Computed values

Calculations on NF₃ on the bare p(2×2)-reconstructed Si(100) surface with buckled dimers (molecularly adsorbed at 0.85 per nm²) with HSE06-D3//r²SCAN+rVV10 (remark: the same calculation in r2SCAN+rVV10 missed its lab check; at best metastable, as a reacted form is lower in r2SCAN+rVV10) yield an adsorption energy, defined as E(adsorbate/surface) − E(surface) − E(free adsorbate) of -0.19 eV.

With r²SCAN+rVV10, we obtain for the reaction [C5H7O2]* + Mo(PhEt)2 → [C5H7O2]Mo(PhEt)* + PhEt (Mo(PhEt)2 = bis(ethylbenzene)molybdenum) at a full inhibitor layer of acetylacetone (enol) (bound by Hacac + OH* → C5H7O2* + H2O; 3.6 per nm²) on amorphous Al2O3 with 7.2 OH per nm² (1.11 nm² cell) (remark: not checked against measurements; from a constrained structure, not a true saddle; one patch of a glass that a learned potential made; the slab has a lower form; the top may be a constrained point on the way into the layer; the true top may be higher) a saddle-point energy relative to the isolated reactants of 1.68 eV.

With DFT-LDA, we obtain for AlN (wurtzite), Zn content 16.7% and Zr content 16.7% of cation sites ((0001) film, biaxial strain ε = -3%, one Al₃₂Zn₈Zr₈N₄₈ quasirandom cell, no domain walls) (remark: not checked against measurements) an elastic constant C11 of 330 GPa, an elastic constant C12 of 168 GPa, an elastic constant C13 of 136 GPa, an elastic constant C33 of 334 GPa and an elastic constant C44 of 70 GPa.

With HSE06 ΔSCF on r²SCAN+rVV10 geometries, we obtain for a surface O atom (bonded to Si, and to Mo of the adsorbate; 0.3 Å below the adsorbate-free surface's top heavy atom) beside the adsorbed product of the step O-H* + MoOCl4 → O-MoCl4(OH)* on α-cristobalite SiO2(101) with 4.9 single silanols per nm² (coverage 0.61 per nm²) (remark: its lab check passed, but had no case like this; the product may have lower forms) an O 1s BE (vs. E_vac of the adsorbate-free surface, one-point calibration to experiment) of 537.31 eV and a ΔBE(O 1s) vs. the substrate peak of -0.64 eV.